Simulation summary

We ran r2SCAN meta-GGA on the sodium interstitial in Al3O3N (R-3m) and found that its net cell magnetic moment change ΔM for one added Na atom is 0.00 μ_B.